Simulation summary

Compound  Symmetry  System  Functional  Remark  Result
CoPtNi₃  I4mm, #107  (110) facet, d_slab = 3.6 Å  HISS  doubtful: it includes the strain energy of another functional's geometry  surface energy 1.3 J/m2
BeZnS₂  Pmc2₁, #26  (010) facet, d_slab = 12.5 Å  DFT-LDA  doubtful: it includes the strain energy of another functional's geometry  surface energy 0.7 J/m2
orthorhombic bismuth metasilicate  Cmc2₁, #36  S substituting for O (S_O) (1-fold site), 1 of 20 replaced  DD-RSH-CAM  -  theoretical widest gap near the Fermi level 4.357 eV; theoretical gap between filled and empty levels 4.357 eV
AgCu₂PSe₄  I-42m, #121  (100) facet, d_slab = 5.7 Å  DFT (r2SCAN)  -  mean distance to the nearest neighbour 2.281 Å; distance between the film's outermost nuclei 5.624 Å; shortest distance between two atoms 2.166 Å